DFT results

Compound  Symmetry  Case  Method  Remark  Result
(110)-oriented La₂PbTe surface  P4/mmm, no. 123  -  r²SCAN+rVV10  -  WF 3.50 eV
(0001)-oriented MgHfO₃ surface  R3̄, no. 148  -  HSE06, as a correction to r²SCAN+rVV10  about 1.4 eV more on a face of like energy  ionization energy (HSE06) 6.74 eV; E_vac − E_CBM (HSE06, most stable face) -0.02 eV
Lu2MgS4  Pnma  start: r²SCAN  G0W0@r²SCAN  -  G0W0-corrected r2SCAN minimum direct band gap 3.50 eV; lowest direct bandgap relative to the fundamental bandgap (one-shot GW from r2SCAN) 0.07 eV
Ca₅In₂Bi₆  Pbam, no. 55  -  r²SCAN+rVV10  -  ΔEf -0.78 eV/atom